{"formula": "Sr2Au3CuGa4", "sg": "C222, #21", "case": "Hg replacing Ga (site 1 of 3), 1 out of 12", "xc": "r²SCAN", "density of states within about 0.4 eV of the Fermi energy [states/eV per atom]": 0.412}
{"formula": "TiV3C2P2(11-20)", "sg": "P3m1, #156", "case": "film thickness 4.6 Å", "xc": "LDA", "remark": "doubtful: it includes the strain energy of another functional's geometry", "surface energy per unit area [J/m2]": 3.00}
{"formula": "ε-iron monosilicide(001)", "case": "film thickness 8.8 Å", "xc": "WC", "net magnetic moment μ [μ_B/atom]": 0.35}
{"formula": "Rh2CuAl(110)", "sg": "Fm-3m, #225", "case": "film thickness 4.2 Å", "xc": "r2SCAN+D3(BJ)", "E_vac − EF [eV]": 4.88}
{"formula": "B-niobium pentoxide", "sg": "C2/c, #15", "xc": "PBEsol", "heat of formation [eV/atom]": -2.73, "measured": "Nb2O5 (monoclinic): formation enthalpy -1897 kJ/mol, or -2.809 eV/atom (298 K)"}
{"formula": "Pb3SnSe2Te2", "sg": "R3m, #160", "xc": "DD-RSH-CAM", "computed widest gap in the density of states around EF [eV]": 0.526, "computed energy of the lowest unoccupied state relative to the highest occupied state [eV]": 0.526}
{"formula": "Nb2Ir2In(100)", "sg": "P4/mbm, #127", "case": "film thickness 11.5 Å", "xc": "r²SCAN", "E_vac − EF [eV]": 4.20}
{"formula": "PtNi3Al6", "sg": "P3m1", "case": "(11-20) surface, 6.1 Å film", "xc": "HSE06", "computed electronic band gap [eV]": 0.00}